Simulation summary

When NH₃ on Ir(111) with 1.2 preadsorbed MeCp ligands per nm² (1.61 nm² surface supercell) is calculated with optB88-vdW//rev-vdW-DF2 (remark: the same calculation in rev-vdW-DF2 missed its lab check on clean surfaces), the adsorption energy, with more negative values meaning stronger binding is -1.05 eV.
When the cobalt–tungsten neutral-atom pair in isolation (lowest-lying state found, rV(r)/(Z_1Z_2) in atomic units) is calculated with scalar-relativistic r²SCAN (remark: not checked against measurements; r2SCAN's free Co atom has a configuration that isn't the lowest in CCSD(T); lacks spin-orbit coupling, which matters here), the Coulomb screening factor for atoms 1 Å apart is 0.00447, the Coulomb screening factor for atoms 1.1 Å apart is 0.00286, the Coulomb screening factor for atoms 1.2 Å apart is 0.00178, the Coulomb screening factor for atoms 1.3 Å apart is 0.00107, the Coulomb screening factor for atoms 1.4 Å apart is 0.000601 and the Coulomb screening factor for atoms 1.5 Å apart is 0.000304.
We ran HSE06 (relaxed in HSE06) on N on O's site in amorphous In-Ga-Zn oxide (In:Ga:Zn = 4:1:1) (at an O site originally bonded to Ga at 2.00 Å, Zn at 2.07 Å, In at 2.27 Å, In at 2.30 Å, Fermi level at the conduction band minimum, against ½N2 and ½O2) (remark: a learned potential made the glass; not checked against measurements, and a related check on crystals missed; one site in one model) and found that its formation energy in charge state +1 is 4.91 eV and its formation energy in charge state -1 is 4.42 eV.
When [IrCl(OH)(H₂O)₄]⁺ dissolved in water (six-coordinate octahedral, total spin 0) is calculated with B3LYP-D4/C-PCM with no outer waters, the iridium–chlorine bond length is 2.339 angstrom, the bond length R(Ir–OH) is 1.999 angstrom, the shortest Ir–O_w bond distance is 2.069 angstrom and the longest Ir–O(H2O) bond is 2.140 angstrom.
We ran PBE0-D3(BJ)//ωB97X-D3(BJ) on the gas-phase dissociative electron attachment e⁻ + SiH(NHtBu)2 → Si(NHtBu)2 + H⁻ (remark: not checked against measurements) and found that its 0 K thermochemical threshold energy is 1.19 eV.
When the gas-phase dissociative electron attachment e⁻ + CHF=CF → CHFC⁻ + F (parent molecule: 1,2-difluorovinyl radical) is calculated with r²SCAN-D4//ωB97X-D3(BJ) (remark: not checked against measurements), the 0 K thermochemical threshold energy is 2.76 eV.
When the reaction [C2H3O2]* + HfCp(NMe2)3 → NMe2* + [C2H3O2]Hf(C5H5)(NMe2)2* (HfCp(NMe2)3 = (cyclopentadienyl)tris(dimethylamido)hafnium) at a full inhibitor layer of acetic acid (bound by AcOH → C2H3O2* + ½ H2; 7.6 per nm²) on bare Ru(0001) (1.57 nm² cell, gas at 10 Pa) is calculated with transition-state theory on rev-vdW-DF2//r²SCAN+rVV10 (remark: not checked against measurements; from a constrained structure, not a true saddle; with estimated vibrations), the log k (base 10, k in s⁻¹) for the surface reaction from the adsorbed state at 250 °C is -47.3.
When an ordered monolayer of the phosphonic acid C8H19O3P (R-PO(OH)2 → RPO3H* + ½ H2, R = octyl) on bare Ag(111) (3.97 molecules per nm², 2 per cell) is calculated with rev-vdW-DF2 (remark: this kind of calculation missed its lab check; such tilts were far too large), the average tail tilt angle from the surface normal is 45 deg.
We ran PBE0-D3(BJ)//ωB97X-D3(BJ) on the gas-phase dissociative ionization e⁻ + HfCpBr → HfCp + Br⁺ + 2 e⁻ (remark: not checked against measurements; a ground state's spin is unsure) and found that its 0 K thermochemical threshold energy is 16.57 eV.
When one Ru atom on free-standing monolayer h-BN with a single N vacancy (where it lands from below) is calculated with r²SCAN+rVV10 (remark: this method missed its lab check), the z coordinate relative to the sheet's mid-plane is -1.53 angstrom.
When an O atom (bonded to 1 In and 2 Zn; 3.22 Å from the defect) at an O vacancy holding one H (charge +1; as H on metal; the missing O was bonded to 1 In and 3 Zn; nearest metals Zn at 1.8 Å, Zn at 2.0 Å, In at 2.2 Å, Zn at 2.6 Å and Ga at 3.3 Å) in non-crystalline InGaZnO₄ is calculated with LAK on r²SCAN geometries (remark: such values missed their lab check; a learned potential made the glass), the electric quadrupole coupling constant C_Q of the O-17 nucleus is 4.90 MHz.
We ran r²SCAN+rVV10 on a rutile TiO₂/SnO₂ (100) superlattice (alternating 1 and 3 cation planes, zero stress) (remark: not checked against measurements) and found that its ΔE relative to 0.25 TiO₂ (rutile) + 0.75 SnO₂ (rutile) is 42.6 meV per formula unit.